First-principles data

PBEsol+U gives rhombohedral Cd$_{2}$STe$_{4}$Zn$_{3}$ in R3m (remark: doubtful: the gap is so narrow that the bands may be inverted) an average electron effective mass of 0.07 mₑ.
GGA-PBEsol predicts that trigonal nickel perrhenate in P$\bar{3}$m1 (remark: doubtful) has an average electron effective mass of 5.57 mₑ.
GGA-PBEsol gives trigonal Ge$_{2}$S$_{3}$Sr in P$\bar{3}$m1 an average electron effective mass of 0.23 mₑ.
GGA-PBEsol predicts that orthorhombic HgMg$_{3}$S$_{2}$Se$_{2}$ in Pmm2 has an average electron effective mass of 0.18 mₑ.
r²SCAN predicts that trigonal Cd$_{2}$MgS$_{2}$Te in P3m1 has an average electron effective mass of 0.17 mₑ.
DFT-LDA gives monoclinic Ca$_{2}$Mg$_{4}$S$_{3}$Te$_{3}$ in C2/m an average electron effective mass of 0.41 mₑ.
vdW-DF2 gives Sn3ZnSe4 in Amm2 (remark: doubtful: the gap is so narrow that the bands may be inverted) an average electron effective mass of 0.28 mₑ.
HISS predicts that tetragonal Ge$_{2}$SiSn$_{3}$ in I$\bar{4}$m2 has an average electron effective mass of 0.04 mₑ.
HISS gives tetragonal Cl$_{4}$Fr$_{2}$I$_{2}$Mn in I4/mmm an average electron effective mass of 0.69 mₑ.
r2SCAN+D3(BJ) gives triclinic Ga$_{3}$In$_{3}$S$_{2}$SeTe$_{3}$ in P1 an average electron effective mass of 0.24 mₑ.
GGA-PBEsol gives rhombohedral Ba$_{2}$CaO$_{8}$V$_{2}$ in R$\bar{3}$m an average electron effective mass of 1.78 mₑ.
PBEsol+D3(BJ) gives Li2In2TeSe3 in C2 an average electron effective mass of 0.20 mₑ.